{"formula": "WAl₄", "sg": "P1", "case": "cobalt incorporated on the aluminum sublattice (CoAl) (site 5 of 7), substitution level 1/24", "xc": "r2SCAN+rVV10", "electronic density of states near the Fermi level (within about 0.4 eV) [states/eV per atom]": 0.386}
{"formula": "AgSbOS", "sg": "P4/nmm", "xc": "HSE06+D3", "computed energy band gap [eV]": 0.9}
{"formula": "Ag2Cu3", "sg": "R-3m", "xc": "GGA-PBEsol", "E_form [eV per atom]": 0.1}
{"formula": "ordered Cs₀.₅K₀.₅C", "sg": "Pnma", "case": "(010) surface, 14.6 Å thick", "xc": "HSE06", "surface energy [J/m2]": 0.3}
{"formula": "La2CuSi2", "sg": "C2/m", "case": "Sb substituting for Si (3-fold site), 1 in 12", "xc": "r²SCAN", "substitution energy [eV]": -0.3}
{"formula": "Rb₃K₂CuAsP", "sg": "R3m", "xc": "WC", "ΔE_mix vs. R3̄m Rb₃K₂CuP₂ and R3̄m Rb₃K₂CuAs₂ [meV per atom]": -0.076}
{"formula": "Ga2BAs3", "sg": "I-4m2", "case": "(100) surface, 9.4 Å film", "xc": "HISS", "valence band maximum below the vacuum level [eV]": 5.2}
{"formula": "La₃Pt₂NiIn₃", "sg": "P6̄2m", "case": "(101̄0) surface, 6.6 Å thick", "xc": "GGA-PBEsol", "electronic density of states near the Fermi level (within about 0.2 eV) [states/eV per atom]": 0.832}
{"formula": "ordered Cd₀.₂Zn₀.₈O", "sg": "I4̄", "case": "(100) surface, 7.3 Å thick", "xc": "HSE06", "computed direct band gap [eV]": 2.293}
{"formula": "In₃NAsSb", "sg": "Cm", "xc": "PET-OMat-S (machine-learned potential)", "θD from the mean sound velocity [K]": 218.9}
{"formula": "Ti₄ZnGeC₂", "sg": "P6̄m2", "case": "(112̄0) surface, 6.1 Å thick", "xc": "r²SCAN", "surface energy [J/m2]": 2.3}
{"formula": "TiTa4Mo5", "sg": "P4/mmm", "case": "Hf substituting for Ti, 1 in 4", "xc": "r²SCAN", "cell length a [angstrom]": 3.213, "unit-cell parameter c [angstrom]": 16.06, "average nearest-neighbor distance at the 8-coordinate dopant site [angstrom]": 2.805, "per-atom volume change ΔV/V0 [%]": 0.701}
{"formula": "Ti₃Mo₂Pt", "sg": "P4/mmm", "case": "neutral platinum-on-molybdenum antisite (PtMo), 24-atom simulation cell, with respect to the elemental phases", "xc": "SevenNet-0 (machine-learned potential)", "energy of formation [eV]": -1.5}
{"formula": "PrIrGe", "sg": "Pnma", "case": "(010) surface, 4.4 Å thick", "xc": "PET-OMat-S (machine-learned potential)", "surface energy [J/m2]": 0.9}
{"formula": "InSb-IV", "sg": "Cmcm", "case": "Fe substituting for In (site 2 of 2), 1 in 12", "xc": "GGA-PBEsol", "electronic density of states near the Fermi level (within about 0.4 eV) [states/eV per atom]": 0.494, "spin polarisation near the Fermi level [%]": -17.89, "net magnetic moment of the simulation cell (spin only) [Bohr magnetons]": 2.715, "largest single-site spin moment (m_max) [Bohr magnetons]": 2.658}
{"formula": "K₂LiSb", "sg": "Cmcm", "case": "neutral interstitial lithium (Liᵢ), supercell of 32 atoms", "xc": "HSE06", "remark": "doubtful: the moment doesn't fit the electron count, so bands are partly filled on this k-mesh", "computed widest gap in the density of states around EF [eV]": 1.184, "computed energy separation between the highest filled and lowest empty states [eV]": 0.000, "net magnetic moment of the simulation cell (spin only) [Bohr magnetons]": 0.750, "largest single-site spin moment (m_max) [Bohr magnetons]": 0.067}
{"formula": "MnC₄N₆", "sg": "P4₂/mnm", "case": "phosphorus incorporated on the nitrogen sublattice (PN) (next to 1 C), substitution level 1/24", "xc": "HSE06", "remark": "not the ground state", "computed widest gap in the density of states around EF [eV]": 3.709, "computed energy separation between the highest filled and lowest empty states [eV]": 3.709, "net magnetic moment of the simulation cell (spin only) [Bohr magnetons]": 20, "largest single-site spin moment (m_max) [Bohr magnetons]": 4.449}
{"formula": "scheelite LuVO₄", "case": "barium incorporated on the lutetium sublattice (Ba_Lu), substitution level 1/4", "xc": "r²SCAN", "substitution energy [eV]": 5.2}
{"formula": "Ta₂Ru", "sg": "I4/mmm", "case": "(001) surface, 19.3 Å thick", "xc": "GGA-PBEsol", "WF [eV]": 4.3}
{"formula": "TiWP₂", "sg": "P3̄m1", "case": "(101̄0) surface, 11.0 Å thick", "xc": "HSE06", "electronic density of states near the Fermi level (within about 0.2 eV) [states/eV per atom]": 0.541}
{"formula": "Cu6NbO8", "sg": "Fm-3m", "case": "neutral O vacancy, 30-atom cell, from the pure elements", "xc": "GGA-PBEsol", "energy of formation [eV]": 1.3}
{"formula": "ordered Ba₀.₅Ca₀.₅S", "sg": "P6₃/mmc", "xc": "MGGAC", "computed direct band gap [eV]": 3.392}
{"formula": "Y₃Si", "sg": "Pnma", "case": "(010) surface, 9.0 Å thick", "xc": "HSE12s", "WF [eV]": 3.1}
{"formula": "half-Heusler TiPtGe", "case": "yttrium incorporated on the titanium sublattice (YTi), substitution level 1/8", "xc": "LDA", "remark": "doubtful", "net magnetic moment of the simulation cell (spin only) [Bohr magnetons]": 0.004, "largest single-site spin moment (m_max) [Bohr magnetons]": 0.001}